* 11.2 HF nm⁻² on initially bare 4H-SiC(11-20), reaction HF(g) → HF(surface, split or whole), in-plane supercell area: 1.07 nm2: rev-vdW-DF2//r2SCAN+rVV10 (remark: r2SCAN+rVV10 missed its lab check on metals; a rebuilt layer, which a real surface needn't reach) mean reaction energy (from zero up to this coverage) -2.92 eV, mean reaction energy (from 7.5 per nm² up to this coverage) -1.16 eV
* initially clean (10-10) surface of GaN after 3.0 N per nm² have each been replaced by 3 F, reaction N(surface) + 3 HF(g) → 3 F(surface) + NH3(g), in-plane supercell area: 0.99 nm2: rev-vdW-DF2//r2SCAN+rVV10 (remark: not checked against measurements) mean reaction energy (from zero up to this coverage) -3.30 eV, mean reaction energy (from 2.0 per nm² up to this coverage) -2.91 eV